Calculated properties

* CsSbSTe [R3m]: HSE06 mean electron effective mass 0.18 electron masses
* CaMgTl2Br5Cl [P1, No. 1]: PBEsol (remark: doubtful) mean electron effective mass 0.66 electron masses
* CaSnSe2 [R-3m, No. 166]: PBEsol mean electron effective mass 0.19 electron masses
* Ba3BrCl5 [Amm2, No. 38]: r2SCAN+D3(BJ)-ATM mean electron effective mass 0.62 electron masses
* Pb2MgSnTe4 [R3m, No. 160]: HSE06 mean electron effective mass 0.15 electron masses
* LiGaSe2 [I-42d]: HSE06 mean electron effective mass 0.26 electron masses
* CsRbNa2Ti2O6 [Amm2, No. 38]: r²SCAN mean electron effective mass 1.74 electron masses
* B2NP [Pmn21, No. 31]: GFN1-xTB (tight binding) (remark: doubtful) mean electron effective mass 1.65 electron masses
* RbSbTe2 [R3m]: PBEsol mean electron effective mass 0.14 electron masses
* CuZnCl3 [Cmc21, No. 36]: HSE06+D3(BJ) mean electron effective mass 0.36 electron masses
* SnPbInI7 [Cm, No. 8]: TASK mean electron effective mass 1.07 electron masses
* Mg2Cl3Br [Pmm2]: r2SCAN+D3(BJ) mean electron effective mass 0.39 electron masses